Simulation summary

compound  symmetry  case  functional  remark  result
cubic scandium trialuminide  Pm$\bar{3}$m, no. 221  unsupported (111) film with a thickness of 1.89 nm, made, slab of 8 atomic layers, ordered O adlayer (3.5 atoms/nm²) on the top surface  r²SCAN  this method missed its lab check on elements' work functions  average work function of the top and bottom surfaces 4.32 eV
Mg substituting for Cu at the (101)[010] symmetric tilt grain boundary in θ-CuAl$_2$  -  solute coverage of 4.34 nm⁻²  PBEsol + Landauer transport  the same calculation in r2SCAN missed its lab check on pure metals' clean boundaries; a lower structure of the clean boundary exists; the solute changed the boundary's structure; may not be converged  excess specific resistance relative to the clean boundary 0.096 fΩ m²; RA product 0.733 fΩ m²; mean probability of electron backscattering at the interface 42.6 %; area-normalized Landauer conductance 0.5810 ×10¹⁵ S/m²
gas-phase ion-pair formation e⁻ + IrCp(py) → IrCp⁻ + pyridine⁺ + e⁻  -  py: pyridine  ωB97M-V//ωB97X-D3(BJ)  not checked against measurements  0 K thermochemical limit for the reaction 11.57 eV
pristine W(110)  -  reaction AlMe2(OiPr) → AlMe(OiPr)* + Me* (AlMe2(OiPr) = isopropoxodimethylaluminium), 1.13 nm² supercell  r2SCAN+rVV10  not checked against measurements  ΔE$_{rxn}$ (separated reactants → adsorbed products, surface annealed) -3.46 eV
a free-standing (011) film of 8 cation layers cut from polar orthorhombic (Pca21) ZrO2  -  polar axis c, in-plane lattice relaxed, with areas as cut, bare, faces named by its polarization as cut  HSE06 on r2SCAN+rVV10 geometries  not checked against measurements; the film left that phase as it relaxed, and what it became depends on the search  slab energy in excess of the bulk crystal divided by the total area of both surfaces 0.855 J/m²; relative energy ΔE referenced to monoclinic P21/c bulk 314.9 meV per cation; E$_{vac}$(P+ face) − E$_{vac}$(P− face) 0.00 eV
Hf$_{0.5}$Zr$_{0.5}$O$_2$ in the tetragonal P42/nmc structure with Ga replacing 12.5% of the cations, charge-balanced by vacancies on 3.12% of the O sites  -  zero pressure, one Hf$_{14}$Zr$_{14}$Ga$_4$O$_{62}$ SQS  HSE06 on r2SCAN+rVV10 geometries  the same calculation in r2SCAN+rVV10 missed its lab check; the tetragonal cell is distorted, and is tetragonal only on average  relative energy with respect to the ferroelectric Pca2_1 phase -26.7 meV per formula unit
the gas-phase reaction BH2(NH2) → BH + NH3  -  -  r2SCAN-D4//PBE0-D3(BJ)  not checked against measurements; the program warned about an electronic state  enthalpy change of the reaction at 298 K 514.0 kJ mol⁻¹
adsorbed SiH$_3$F on the Si termination of C49-TiSi$_2$(021) (indexed with a < c < b)  -  -  detailed balance with unit sticking on rev-vdW-DF2  this method missed its lab check on binding energies  log10 of the desorption rate constant in s⁻¹ at 200 °C 12.3; log10 of the desorption rate constant in s⁻¹ at 300 °C 12.8; log10 of the desorption rate constant in s⁻¹ at 400 °C 13.1